Simulation summary

| formula | theory | remark | adsorption energy from the free atom (negative if bound) [eV] |
|---|---|---|---|
| single Zr atom adsorbed on monolayer 1T-ZrS<sub>2</sub> | GGA-PBEsol | the same calculation in r2SCAN+rVV10 missed its lab check on metal adatoms | -6.705 |
| single O adatom on uncoated InAs(110) | r2SCAN+rVV10 | not checked against measurements | -4.094 |
| a single W adatom on two layers of pseudomorphic Rh on Ir(111) | RPBE | the same calculation in r2SCAN+rVV10 missed its lab check on metal adatoms; the added element's arrangement is assumed | -6.295 |
| isolated Mg adatom on Hf(0001) | GGA-PBEsol | the same calculation in r2SCAN+rVV10 missed its lab check on metal adatoms | -2.061 |
| single Sb adatom on uncoated TiC(100) | rev-vdW-DF2 | not checked against measurements | -2.876 |
| isolated Sb adatom on Nb(110) | RPBE | not checked against measurements | -3.870 |
| single Co adatom on Ta(110) with 0.25 ML Pt substituted into the top layer | RPBE | the same calculation in r2SCAN+rVV10 missed its lab check on metal adatoms; the added element's arrangement is assumed | -3.990 |
| isolated Pt(ads) on biaxially strained W(110) (ε = −1.5%, compressive) | r2SCAN+rVV10 | this method missed its lab check on metal adatoms | -6.921 |
| one Au atom adsorbed on the Al(111) slab with an applied equibiaxial tensile strain of 1.5% | RPBE | the same calculation in r2SCAN+rVV10 missed its lab check on metal adatoms | -2.964 |
| a single Co adatom on monolayer WS2 under 1.5% of biaxial tension | GGA-PBEsol | the same calculation in r2SCAN+rVV10 missed its lab check on metal adatoms | -3.208 |
| one Mn atom adsorbed on the Cu(100) slab with an applied equibiaxial tensile strain of 3% | GGA-PBEsol | the same calculation in r2SCAN+rVV10 missed its lab check on metal adatoms | -3.106 |
| single N adatom on uncoated GaAs(110) | rev-vdW-DF2 | not checked against measurements; the adatom is metastable, as it's lower once it enters or rearranges the surface | -3.014 |
| Ta monomer on monolayer WSe<sub>2</sub> | r2SCAN+rVV10 | this method missed its lab check on metal adatoms; the adatom is metastable, as it's lower once it enters or rearranges the surface | -1.984 |
| Fe monomer on the bare WC(0001) surface with W termination | r2SCAN+rVV10 | this method missed its lab check on metal adatoms | -4.309 |
| single Na atom adsorbed on monolayer 1T-PtSe<sub>2</sub> | HSE06+D3(BJ)//r2SCAN+rVV10 | the same calculation in r2SCAN+rVV10 missed its lab check on metal adatoms; the program warned about an electronic state; may depend on the cell and k-mesh | -1.721 |
| one Pt atom adsorbed on the Mo(110) slab with an applied equibiaxial tensile strain of 3% | RPBE | the same calculation in r2SCAN+rVV10 missed its lab check on metal adatoms | -5.745 |